Q: What does r2SCAN on rescaled PBEsol geometries give for a freestanding 1.19-nm-thick (0001)-oriented thin film of cobalt (Co) (P63/mmc) (6 atomic layers, with 9.6 H atoms/nm² adsorbed in an ordered layer on the top face)?
A: The maximum atomic magnetic moment is 1.93 μB, the lowest signed atom-resolved magnetic moment (positive along the largest moment) is -0.01 μB and the signed sum of atomic magnetic moments in the 13-atom cell is 21.98 μB.